{"formula": "EuLaZnIn", "sg": "No. 44", "xc": "r²SCAN", "net spin moment [Bohr magnetons per atom]": 1.81}
{"formula": "K₅RbOTe₂", "sg": "No. 107", "xc": "GGA-PBEsol", "calculated bandgap energy [eV]": 1.40}